hybrid DFT (HSE06) predicts that the Si vacancy near the interface of a SiO$_2$ layer on 4H-SiC(1$\bar{1}$00) (4H-SiC region, 1.9 Å from interface no. 1, 4 C in the site's first coordination shell) (remark: one site in one model; the defect moves or rebonds away from this site; its rebonding leaves an atom further out short of a bond; this method missed its lab check) has an A$_{iso}$(C$\bar{1}$3) at the site of maximum spin density, q = +1 of 114.6 MHz.